- Al1 Mg1 S5 Sc1 Zn1 (space group P3m1): optB86b-vdW mean atomic volume 20.3 Å^3/atom
- Au2 Mo1 S6 Sn1 (space group P1): r²SCAN+rVV10 mean atomic volume 22.1 Å^3/atom
- CoTe (space group P63/mmc): r²SCAN mean atomic volume 18.7 Å^3/atom
- Na1 Sc1 Te2 (space group P-3m1): r²SCAN+rVV10 mean atomic volume 28.6 Å^3/atom
- N1 Sc1 Zn1 (space group P4/nmm): r²SCAN mean atomic volume 12.3 Å^3/atom
- Ge1 S1 Y2 (space group I4_1/amd): r²SCAN+rVV10 mean atomic volume 23.2 Å^3/atom
- Ga1 In1 Pt1 Se5 (space group P-1), spin-paired calculation: r²SCAN+rVV10 mean atomic volume 23.3 Å^3/atom
- Al2C (space group P21/c): r²SCAN mean atomic volume 12.8 Å^3/atom
- Fe1 N2 Y1 (space group C2/m): r²SCAN mean atomic volume 12.1 Å^3/atom
- CoAl2Si (space group P21/c): r²SCAN mean atomic volume 13.5 Å^3/atom
- Co1 Mo2 Sn1 (space group P3): r²SCAN mean atomic volume 19.0 Å^3/atom
- As2 Se1 Zn4 (space group P-4): r²SCAN+rVV10 mean atomic volume 20.8 Å^3/atom